First-principles data

| crystal | symmetry | system | method | result |
|---|---|---|---|---|
| NiB12S11O54 | P1 | - | r2SCAN+rVV10 | formation energy -1.70 eV/atom |
| Cu2ZnSiTe4 | #82 | - | r2SCAN+rVV10 | net magnetic moment 0.00 μB/atom |
| perovskite lutetium chromite | - | - | r2SCAN+U | formation energy -3.19 eV/atom |
| BaZn2(AsO4)2 | #14 | ion: Mn2+ | r2SCAN+U, scaled to measurement | energy of Mn²⁺'s emission from r2SCAN+U 1.787 eV |
| Zn2WO4 | C2/c | (010) surface | band alignment (HSE06, as a correction to r2SCAN+U) | barrier for electrons from InP by HSE06 0.19 eV; barrier for holes from InP by HSE06 0.34 eV; limiting barrier from InP by HSE06 at the most stable face 0.19 eV |
| Ba4As2Se | #122 | non-spin-polarized | r²SCAN | volume 35.5 Å³/atom |
| Ca2Pt4Al3 | #64 | V_Ca^0 defect | r²SCAN | change of the net moment by a vacancy 0.00 μB |
| wurtzite-derived Mg2PN3 | - | - | r²SCAN | electronic permittivity by r2SCAN 3.97 |
| GeSiTe3 | R-3 | - | HSE06 | calculated band gap 0.00 eV |
| MgPd6Si4 | #187 | - | r²SCAN | density 7.84 g/cm³; energy above competing phases 15 meV/atom; cohesive energy 4.70 eV/atom; states at Fermi level 0.29 per eV per atom |
| Mn2NbS6 | #12 | - | r2SCAN+rVV10 | volume 18.8 Å³/atom |
| SrPb3S4 | #123 | - | r2SCAN+rVV10 | bulk modulus 59 GPa |